Compound; Space group; Case; Functional; Remark; Mean electron effective mass [m_e]
triclinic CuBaO4; P-1; -; GGA-PBEsol; doubtful; 2.32
monoclinic Ca6SeTe5; C2/m; -; GGA-PBEsol; doubtful; 0.34
monoclinic ZrHfAg2Sc2S8; C2/m; -; r²SCAN; -; 0.36
tetragonal SrGeN2; I-42d; -; vdW-DF-cx; -; 0.28
K2HfF6; P-62m; -; DFT-LDA; -; 0.66
monoclinic Ba4SiGeTe8; Pm; -; r²SCAN; doubtful: two programs disagree under PBEsol; 0.67
monoclinic Cr3Rb2CsSe6; Cm; -; DFT-LDA; doubtful; 0.38
trigonal Cu3La3Mg3As5P; P31m; -; r²SCAN; -; 0.51
Li3TaNb2Co3Al3; Imm2; -; r²SCAN; doubtful; 0.33
HgTeCl; P-1; sheet, 4 layers; r2SCAN+D3(BJ)+SOC; -; 0.21
monoclinic Zr3Pb2BaO9; C2; -; TASK; -; 0.67
trigonal TiP2O6F2; P-3m1; -; r2SCAN+D3(BJ); doubtful; 1.48
Sn4Ge4Se5Te3; Pm; -; TPSS; -; 0.22
LiCrBr4; P2/m; sheet, 1 layer; r2SCAN+rVV10; -; 1.16
monoclinic Pt2ZrHf2Se10; Cm; -; r2SCAN+D3(BJ); -; 0.58
BeTlBr3; C2/m; -; DFT-LDA; -; 0.54
orthorhombic SnIn2TeO8; Cmmm; -; HISS+SOC; -; 0.27
tetragonal GaCu2AsSe4; I-42m; -; HSE; -; 0.49
cubic IrFr3F6; Fm-3m; -; r2SCAN+D3(BJ); -; 0.37
monoclinic Mo2SeTe3; Cm; -; v2-sregTM; -; 0.60
monoclinic HgCa2Br6; C2/m; isolated sheet, 1L; HSE06+D3(BJ); -; 0.76
cubic HgBe3Se4; P-43m; -; r²SCAN; -; 0.16
monoclinic Al6AsSb5; C2; -; HSE; doubtful; 0.26
monoclinic TeAsI; P21/m; -; r2SCAN+D3(BJ); -; 0.24